DFT results

At the transition-state theory on optB88-vdW//r2SCAN+rVV10 (no better than guessing on published processes) level, the initial uptake of bis(ethylcyclopentadienyl)ruthenium after the inhibitor acetic acid (100 Pa; a layer with a one-molecule gap in each cell wherever it stays, which leaves SiOCH with none) on wurtzite CoO(0001) with 5.7 bridging OH per nm² (a model of cobalt's native oxide) versus methylated amorphous SiO2 (a model of SiOCH), with 2.8 Si-CH3 and 1.4 OH per nm² (precursor at 10 Pa) (remark: r2SCAN+rVV10 missed its lab check on sticking probabilities; first steps on ideal surfaces, not a film's selectivity; one patch of a glass that a learned potential made; the slab may have a lower form; this approach missed its lab check on selectivity; this method nearly closes the oxide's gap; uptake on SiOCH may be too high; uptake on oxidised Co may be too low) shows a log10 of the uptake rate ratio, surface-oxidized Co versus SiOCH, 250 °C of -2.2 and a log10 of the uptake rate ratio, surface-oxidized Co versus SiOCH, 350 °C of -2.0.